Crystal & Space group & System & Theory & Remark & Defect formation energy [eV] \\
\hline
Sr2MnFeO6 & #123 & neutral Mn on the Fe site, 40-atom host supercell, chemical potentials taken from the elemental phases & DFT-LDA & doubtful: it includes the strain energy of another functional's geometry & -0.99 \\
V6WGe & Pm-3 & neutral Ge vacancy, 32-atom cell, from the pure elements & r2SCAN+SOC & - & 5.05 \\
La3Rh9B2Ge & #164 & neutral B vacancy, 30-atom host supercell, chemical potentials taken from the elemental phases & GGA-PBEsol & - & 1.39 \\
WMo2O8 & - & neutral W on the Mo site in a sheet, 33-atom host supercell, chemical potentials taken from the elemental phases & GGA-PBEsol & - & -0.08 \\
full-Heusler ZrRu2Sn & - & neutral Sn vacancy, 32-atom host supercell, chemical potentials taken from the elemental phases & DFT-LDA & doubtful: it includes the strain energy of another functional's geometry & 5.81 \\
Ga3SiCN3 & #6 & neutral N on the Ga site (site 1 of 3), 32-atom host supercell, chemical potentials taken from the elemental phases & LAK & doubtful: it includes the strain energy of another functional's geometry & 6.61 \\
VMn3Te8 & - & neutral V-on-Mn antisite in a sheet, 36-atom cell, from the pure elements & MACE-MPA-0 (machine-learned potential) & - & -0.25 \\
Sc2Ga2GeO8 & C2/m & neutral O vacancy (next to 3 Ga and 1 Sc), 26-atom cell, from the pure elements & r2SCAN+rVV10 & - & 5.42 \\
Co5Se8 & #119 & neutral Co vacancy (6-fold site), supercell of 26 atoms, under selenium-rich conditions & r²SCAN & - & 1.10 \\
ZrTiN2 & I41/amd & neutral Ti-on-Zr antisite, 32-atom cell, from the pure elements & r²SCAN & - & 0.01 \\
Sn5Ge3Si4 & #6 & neutral Si on the Sn site (site 5 of 5), 24-atom host supercell, chemical potentials taken from the elemental phases & GGA-PBEsol & - & 0.02 \\
Cd3Ga2GeO8 & #8 & neutral O vacancy (site 2 of 8), 28-atom host supercell, chemical potentials taken from the elemental phases & r2SCAN+D3(BJ)-ATM & doubtful: it includes the strain energy of another functional's geometry & 3.38 \\